Calculated properties

We ran LAK on r²SCAN geometries on an O atom (bonded to 1 In and 2 Ga; 3.54 Å from the defect) at interstitial H (charge -1; as a hydroxyl; nearest metals Ga at 2.4 Å, Zn at 2.4 Å, In at 2.7 Å, Ga at 3.0 Å and Ga at 3.0 Å) in a-InGaZnO (In:Ga:Zn = 1:3:2) (remark: such values missed their lab check; a learned potential made the glass; metals trap two of the electrons, and in HSE06 such forms are almost never as stable as charge +1; the sign means little, as η is near 1) and found that its electric quadrupole coupling constant C_Q of the O-17 nucleus is 3.88 MHz.
We ran r²SCAN on HSE06 geometries on a pair made of a P vacancy and a N dopant on a P site in zincblende GaP [F4̄3m] (charge 0, spin 1/2, about C1 symmetry, nucleus: N with 4 Ga at 2.03 to 2.06 Å, part of the defect, 2.06 Å from the atom with the most spin) (remark: this charge is never the stable one) and found that its e²Qq/h (¹⁴N) is -0.41 MHz and its spin density integrated over the atom's Voronoi cell is 0.078 electrons.
When an O atom (bonded to 2 Si at 1.66 Å with an angle of 157°; 1.4 Å from the defect's centre; 0.3 Å into the Si0.75Ge0.25 from the Si0.75Ge0.25/SiO2 interface at the channel's upper face) at a Si vacancy (charge -2; 1.7 Å into the Si0.75Ge0.25 from the Si0.75Ge0.25/SiO2 interface at the channel's upper face) in a stack of HfO₂/SiO₂/Si₀.₇₅Ge₀.₂₅(001) (channel strained to Si) is calculated with HSE06 hybrid DFT (remark: one small model of the interface; the alloy is an ordered stand-in; atoms move off their sites), the ground-state intrinsic atomic orbital charge q_IAO of O is -0.89 e.
We ran binary-encounter-Bethe (BEB) theory on Hartree-Fock orbitals with an ωB97M-V threshold on gaseous SnCl4(py) (name: tetrachloro(pyridine)tin) (remark: not checked against measurements) and found that its electron collisional ionisation rate coefficient in a Maxwellian plasma with kT_e = 2 eV is 4.9e-16 m³/s and its electron collisional ionisation rate coefficient in a Maxwellian plasma with kT_e = 3 eV is 4.6e-15 m³/s.
When the band of the skeletal bend at CH bonded to two C and Ir (mixed with the skeletal bend at Ir bonded to four C and O; the 3rd highest in wavenumber of 4 such; one mode per cell) at the reacting site after the step O-H* + Ir(MeCp)(chd) → O-Ir(chd)* + MeCpH (chd = 1,3-cyclohexadiene) on hydroxylated (101) face of α-cristobalite SiO₂ with 4.9 OH nm⁻² present as single silanols (1.6 nm² cell) is calculated with r²SCAN+rVV10 (remark: the product may have lower forms), the assigned motion's contribution to the vibrational band is 53 %.
We ran r2SCAN meta-GGA on vacancy-assisted Zn migration in RuSi [Pm3̄m] (on Ru's site, paired with a vacancy of Ru, rich limits set by the pure elements or spontaneous vacancies, ignoring other compounds) (remark: this method missed its lab check; an upper bound; diffusion in real samples may be far faster) and found that its Q with thermal equilibrium vacancies (Ru-rich limit) is 4.54 eV and its Q with thermal equilibrium vacancies (Si-rich limit) is 4.27 eV.
When a Mn dopant on a Zn site in wurtzite OZn [P6₃mc] (neutral, 5 unpaired electrons, 1e20 defects/cm³, averaged over directions) is calculated with HSE06 (partly with r²SCAN force constants) + T-matrix and Boltzmann transport (remark: the same calculation in r2SCAN missed its lab check; leaves out scattering by the defect's spin or reorientation), the phononic thermal conductivity kph at 200 K is 89.6 W/mK, the phononic thermal conductivity kph at 400 K is 36.2 W/mK and the phononic thermal conductivity kph at 600 K is 21.6 W/mK.
When NiCl₂ on the Al/Ni-terminated (110) surface of NiAl at an initial C₂H₅ coverage of 5.3 nm⁻² (0.94 nm² cell) is calculated with optB88-vdW//rev-vdW-DF2 (remark: the same calculation in rev-vdW-DF2 missed its lab check on clean surfaces; the layer rearranges into a lower form than its reference), the adsorbate binding energy (negative = attractive) is -2.60 eV and the shift in adsorption energy vs. the clean surface (positive if weaker) is 0.49 eV.
We ran RPBE on a Si dangling bond (backed by two Si and one Ge, a model of the Pb1 centre) near the interface of SiO₂ layer on Si₀.₅Ge₀.₅(001) strained to match silicon in-plane (1.0 Å into the Si0.5Ge0.5 from interface 1, total charge 0, reaction: Si• + NH3 → Si-NH2 + H) (remark: one path at one site in one model; the bonds that change differ from those named; the released atom ends up bonded, not free; not checked against measurements) and found that its barrier for the forward reaction is 1.59 eV.
When decohesion between adjacent (100) planes in CSi [F4̄3m] (cut between atomic planes 1.09 Å apart, with Si outermost on one side and C on the other, reconstructed in a cell of 4.35 × 4.35 Å) is calculated with r2SCAN meta-GGA (remark: not checked against measurements; may depend on the slab's thickness), the relaxed cleavage energy (sum over both faces, most stable structure found in r2SCAN) is 6.98 J/m2.
We ran r2SCAN meta-GGA on an unsupported (101) film with a thickness of 1.19 nm, made of MoSi₂ [I4/mmm] (12 atomic layers, both faces Si-terminated and cut 0.99 Å above the next Mo layer, with 7.4 O atoms/nm² adsorbed in an ordered layer on the top face, 300 K, current along [010], by projection on atomic spheres) and found that its G_layer/G_total (ballistic, layer 12 from the top, Si) is 3.5 %.
We ran PBEsol ΔSCF on r²SCAN+rVV10 geometries on a surface O atom (bonded to Mo of the adsorbate; accepting an H bond from O; 1.6 Å above the adsorbate-free surface's top heavy atom) beside reacted MoF6 (split into F5MoO (with O from the slab, on Ga) and F (on Ga)) on hydroxylated (010) surface of β-Ga₂O₃ with OH densities of 5.8 nm⁻² (terminal) and 5.8 nm⁻² (bridging) (coverage 0.73 per nm²) (remark: its lab check passed, but had no case like this; other products may be lower) and found that its O 1s BE (vs. E_vac of the adsorbate-free surface, one-point calibration to experiment) is 536.62 eV and its O 1s core-level shift with respect to the substrate line is 0.84 eV.
We ran HSE06 (relaxed in HSE06) on H_i defect in amorphous Ga-Sn oxide, cation ratio Ga:Sn = 1:1 (remark: a learned potential made the glass; not checked against measurements; only 5 of 12 sites gave a value) and found that its std. dev. over sites of the lowest single-hop barrier, H from metal to hydroxyl, charge -1 is 0.26 eV.
When an O atom (bonded to 3 In and 1 Zn; 3.56 Å from the defect) at interstitial H (charge -1; as H on metal; nearest metals In at 2.0 Å, In at 2.0 Å, Zn at 2.6 Å, Zn at 3.0 Å and Ga at 3.2 Å) in a-InGaZnO (In:Ga:Zn = 5:1:3) is calculated with r2SCAN meta-GGA (remark: not checked against measurements; a learned potential made the glass; usually not the lowest form at this charge; without the cell's charged background, about 0.2 eV higher per unit of positive charge; with the core hole its sign may differ), the initial-state oxygen 1s core-electron binding energy minus its mean value in the film without defects is -0.09 eV and the initial-state oxygen 1s core-electron binding energy minus that of the same atom without the defect is -0.04 eV.
We ran r2SCAN meta-GGA on polar orthorhombic Hf₀.₅Zr₀.₅O₂ (space group 29) with cation-site Tb at 18.8% and compensating O vacancies on 4.69% of the O sublattice (stress-free, one quasi-random Hf13Zr13Tb6O61 cell, single domain, axis 1 the long one and 3 along the polarization as counted from fluorite) (remark: not checked against measurements; the polar phase is strongly distorted; a more distorted form of the stress-free polar phase is lower) and found that its stiffness matrix element C44 is 57 GPa, its stiffness matrix element C55 is 64 GPa and its stiffness matrix element C66 is 78 GPa.
When an O atom (neighbours Ga at 1.85 Å (which has 4 O), Ga at 1.87 Å (4 O), Zn at 2.00 Å (4 O)) in amorphous GaZnO_x (Ga/Zn = 5/1) (defect-free, quenched sample 7, 1 eV broadening, energy scale calibrated to ZnO's measured peak) is calculated with r²SCAN with half a core hole (remark: not checked against measurements; a learned potential made the glass), the O K-edge absorption cross section at the 1st of 2 peaks is 1.54 Mb and the O K-edge XANES peak height (absolute cross section, 2nd of 2 peaks) is 0.87 Mb.
We ran LAK with a full core hole on r²SCAN geometries on an O atom (neighbours Ga at 1.84 Å (which has 4 O), Zn at 1.95 Å (4 O), Ga at 1.96 Å (5 O); 2.96 Å from the defect) at an O vacancy (charge 0; the missing O was bonded to 1 In, 1 Ga and 2 Zn; nearest metals In at 1.4 Å, Zn at 1.8 Å, Zn at 2.6 Å, Ga at 3.0 Å and Ga at 3.6 Å) in a-InGaZnO (In:Ga:Zn = 3:1:2) (1 eV broadening, energy scale calibrated to ZnO's measured peak) (remark: not checked against measurements; a learned potential made the glass) and found that its O K-edge absorption cross section at the 1st of 2 peaks is 1.41 Mb and its O K-edge XANES peak height (absolute cross section, 2nd of 2 peaks) is 0.81 Mb.
When a 4-layer GaSe stack in AbbA BccB CaaC AccA stacking order (sites lettered from the bottom, anions in capitals) is calculated with r²SCAN+rVV10 (remark: not checked against measurements), the valence band edge Ev relative to the upper vacuum level (at fractional position 0.07 along the line from Γ to K) is -5.507 eV, the layer-projected weight of the valence band maximum (VBM) on layer 1 from the bottom is 14 %, the layer-projected weight of the valence band maximum (VBM) on layer 2 from the bottom is 36 %, the layer-projected weight of the valence band maximum (VBM) on layer 3 from the bottom is 36 %, the layer-projected weight of the valence band maximum (VBM) on layer 4 from the bottom is 14 % and the vacuum-aligned CBM at the Gamma point (top-side vacuum reference) is -3.794 eV.
When the reaction SiH3(NiPr2) → SiH3* + NiPr2* (dissociative adsorption) on pristine GaAs(110) surface (1.35 nm² cell) is calculated with ωB97M-V//r²SCAN+rVV10 (remark: r2SCAN+rVV10 missed its lab check on barriers; a higher saddle may lie on the way), the forward reaction barrier from the adsorbed state is 1.38 eV, the ETS relative to separated reactants is 0.52 eV, the reverse activation energy is 0.99 eV and the overall activation energy, largest rise from any state to a later one is 1.38 eV.
When an O atom (bonded to 2 Ga and 2 Zn; 3.86 Å from the defect) at interstitial H (charge +1; as a hydroxyl; nearest metals Zn at 2.5 Å, Ga at 2.5 Å, Zn at 2.6 Å, Zn at 2.9 Å and Zn at 3.1 Å) in amorphous GaZnO_x (Ga/Zn = 1/2) is calculated with HSE06 on r²SCAN geometries (remark: such values missed their lab check; a learned potential made the glass), the electric quadrupole coupling constant C_Q of the O-17 nucleus is -3.46 MHz.
When intact adsorbed AsH3 on bare Si0.5Ge0.5(100), with buckled dimers (p(2×2)) (coverage 0.82 per nm²) is calculated with r²SCAN on r²SCAN+rVV10 geometries (remark: one random arrangement of the alloy; at best metastable, as a reacted form is lower), the E_vac(with adsorbate) − E_vac(without adsorbate) is -0.69 eV.
We ran G0W0 from r²SCAN + r²SCAN relaxation energies on an interstitial Pd atom in YAG (Al₅O₁₂Y₃) [Ia3̄d] (remark: a lower state may be missing; less sure for a partly filled d or f shell; the host's gap may be too narrow; not converged with the cell's size; not checked against measurements) and found that its (2+/1+) defect level above the top of the valence band is 2.96 eV and its (1+/0) defect level above the top of the valence band is 3.81 eV.
When O₃* on CO-precovered Ir(111), 7.8 CO nm⁻² (1.03 nm² cell) is calculated with r²SCAN+rVV10//rev-vdW-DF2 (remark: the same calculation in rev-vdW-DF2 missed its lab check on clean surfaces; the layer rearranges into a higher form than its reference, and a lower one may exist; an adsorbed state may be short-lived; it may split as it lands), the adsorbate binding energy (negative = attractive) is -2.79 eV and the shift in adsorption energy vs. the clean surface (positive if weaker) is 0.28 eV.
When a struck O lattice atom in HfO₂ (monoclinic baddeleyite structure, axes a < b < c, β = 99°, bonded to 3 Hf, 192-atom cell at 0 K, kicked along [0.28 -0.91 -1], 45° from pointing at a bonded neighbour, on a line that passes 0.3 Å from the O atom 2.5 Å ahead, one trajectory after a recoil of 39.1 eV) is calculated with r²SCAN molecular dynamics (remark: the pseudopotentials are a few % off in the closest collision), the distance between the recoiling atom and its original site 314.31 fs into the recoil is 0.14 Å and the distance between the recoiling atom and its original site 468.05 fs into the recoil is 0.25 Å.
We ran rev-vdW-DF2//r²SCAN+rVV10 on hexafluoroacetylacetone (enol) adsorbed on β-Si3N4(0001) with 6.0 OH and 6.0 NH per nm² (coverage 0.67 per nm², intact) (remark: not checked against measurements; the surface is metastable, as it has a lower form) and found that its electronic adsorption energy ΔE_ads, exothermic negative is -0.58 eV.
When bulk AlN (P63mc) in which indium occupies 2.78% of the aluminum positions (impurity density 1.3×10²¹ cm⁻³) (periodic array of neutral dopants, at the undoped r2SCAN lattice, no spin-orbit coupling) is calculated with TASK on r²SCAN geometries (remark: not checked against measurements), the relative conduction band velocity at EF assuming one electron per dopant (doped over undoped, with the dopant-array band-folding correction) is 0.92, the spectral weight of the unfolded conduction band at the level corresponding to one electron per dopant is 77 %, the proportion of conduction-band wavefunction weight on In sites at EF assuming one electron per dopant is 8.0 % and the projected weight of the undoped conduction band on the atom to be replaced, at the level one electron per dopant would reach is 1.9 %.
We ran r²SCAN on r²SCAN+rVV10 geometries on a freestanding (100)-oriented Hf₀.₅Zr₀.₅O₂ thin film 6 cation layers thick, cut from the ferroelectric orthorhombic Pca2_1 phase (polar axis c, Hf and Zr in alternate planes, with 1 × (O replaced by 2 F) on each face per 26 Å² cell) (remark: not checked against measurements; the bare film is only metastable) and found that its energy of the exchange reaction between the bare film and HF, evolving H₂O, per O replaced by 2 F (negative if exothermic) is -2.664 eV.
When arsenic vacancy near the interface of (110)-oriented GaAs with HfO₂ (3.1 Å into the GaAs from interface 1, the upper (110) face of GaAs against HfO2, at a site bonded to 4 Ga, Fermi level at the VBM of GaAs, against grey As) is calculated with HISS (remark: one site in one model; the defect moves or rebonds away from this site; not converged with the cell's size; not checked against measurements), the E_f (q = -3) is 6.16 eV.
When a surface O atom (bonded to O and 4 La; 2.2 Å below the adsorbate-free surface's top heavy atom) beside reacted ClF3 (split into ClF (on La) and 2 × F (on La)) on clean hexagonal La₂O₃(0001) (coverage 0.83 per nm²) is calculated with r²SCAN ΔSCF on r²SCAN+rVV10 geometries (remark: its lab check passed, but had no case like this; other products may be lower; a little less sure, as it converged slowly), the O 1s BE (vs. E_vac of the adsorbate-free surface, one-point calibration to experiment) is 536.17 eV.
We ran DD-PBE0 on HSE06 geometries on F on O's site next to Ga on Mg's site in MgO [Fm-3m] (charge +1, spin 1/2, about C4v symmetry, nucleus: F with 5 Mg at 1.95 to 2.21 Å, part of the defect, 2.55 Å from the atom with the most spin) (remark: this charge is never the stable one) and found that its isotropic ¹⁹F hyperfine coupling constant is 1054 MHz, its anisotropic ¹⁹F hyperfine constant b (A∥ = a + 2b) is 79.3 MHz and its spin density integrated over the atom's Voronoi cell is 0.095 electrons.
We ran HSE06 hybrid DFT on a Te-vacancy complex in diamond cubic Si (in its lowest form at each charge) and found that its hydrostatic strain-induced shift in formation energy for charge state q = +1 at ΔV/V = -1.5%, with EF at the valence band maximum is -59 meV, its hydrostatic strain-induced shift in formation energy for charge state q = +1 at ΔV/V = +1.5%, with EF at the valence band maximum is 36 meV, its strain-induced change in formation energy of the defect in charge state +1 with the Fermi level at the valence band maximum, most favourable orientation, (001) biaxial strain of -2% is -308 meV, its strain-induced change in formation energy of the defect in charge state +1 with the Fermi level at the valence band maximum, most favourable orientation, (001) biaxial strain of +2% is 73 meV, its formation energy at -1% strain under [110] uniaxial stress relative to the unstrained crystal, charge state +1, energetically most favourable orientation, Fermi level at the valence band maximum is -108 meV and its formation energy at +1% strain under [110] uniaxial stress relative to the unstrained crystal, charge state +1, energetically most favourable orientation, Fermi level at the valence band maximum is 6 meV.
When a Cr dopant on an Al site in wurtzite AlN [P6₃mc] (neutral, 3 unpaired electrons, 1e20 defects/cm³) is calculated with HSE06 (partly with r²SCAN force constants) + T-matrix and Boltzmann transport (remark: the same calculation in r2SCAN missed its lab check; leaves out scattering by the defect's spin or reorientation; from a small supercell, whose images affect the defect strongly; the force constants are rough), the average inverse relaxation time for phonon-defect scattering at 2 THz is 2.6 ns⁻¹, the average inverse relaxation time for phonon-defect scattering at 3 THz is 24 ns⁻¹, the average inverse relaxation time for phonon-defect scattering at 4 THz is 140 ns⁻¹, the average inverse relaxation time for phonon-defect scattering at 6 THz is 170 ns⁻¹, the average inverse relaxation time for phonon-defect scattering at 8 THz is 82 ns⁻¹ and the average inverse relaxation time for phonon-defect scattering at 12 THz is 62 ns⁻¹.